Calculated properties

* W4Mo [I4/m], (100) surface, 10.6 Å film: DFT-HSE06 electron work function 4.2 eV
* Pd4NiAl5(110) slab [P4/mmm, No. 123], slab thickness = 8.5 Å: BEEF-vdW electron work function 5.0 eV
* Fe4Ir(110) slab [I4/m, No. 87], slab thickness = 13.7 Å: DFT-HSE06 electron work function 3.7 eV
* Rh2Ge, film with its surfaces parallel to the (100) planes, around 11 angstroms thick, outermost rhodium swapped out for iridium: DFT-r2SCAN electron work function 4.7 eV
* Zn2InAl2, (100) film, about 10 Å thick (on the ordered crystal's own axes), with Tl for the outermost In: HISS electron work function 4.4 eV
* TiAl3N4(100) slab [I4/mmm, No. 139], slab thickness = 10.3 Å: HSE03 electron work function 1.9 eV
* Mg6PtAg2(10-11) slab [P-3m1, No. 164], slab thickness = 3.7 Å: DFT-HSE06 (remark: doubtful) electron work function 3.2 eV
* MnCoSn4, film with its surfaces parallel to the (100) planes, around 10 angstroms thick, outermost tin swapped out for indium: DFT-HSE06 (remark: doubtful) electron work function 3.9 eV
* Zr8Cu(001) slab [I4/mmm, No. 139], slab thickness = 6.3 Å: DFT-PBEsol electron work function 3.7 eV
* TaSSe, bromine dopant on a sulfur site (Br_S) in a sheet, 1 in every 12 substituted: DFT-r2SCAN (remark: doubtful) electron work function 5.7 eV
* Nb2Pt, film with its surfaces parallel to the (101) planes, around 12 angstroms thick, outermost niobium swapped out for hafnium: DFT-HSE06 electron work function 4.0 eV
* TiZnGa [P-6m2], (11-20) surface, 8.4 Å film: r²SCAN+SOC electron work function 4.6 eV
* Hf3Ti2Se8Te2, isolated sheet: r²SCAN+D3(BJ) electron work function 5.2 eV
* CaNiSiGe2(100) slab [I4mm, No. 107], slab thickness = 8.4 Å: DFT-HSE06 electron work function 4.2 eV
* Hf2WTiC4(11-20) slab [R3m, No. 160], slab thickness = 6.3 Å: DFT-PBEsol electron work function 3.7 eV
* Cu2Al5, (101) film, about 8 Å thick, with Pt for the outermost Cu: AM05 electron work function 4.1 eV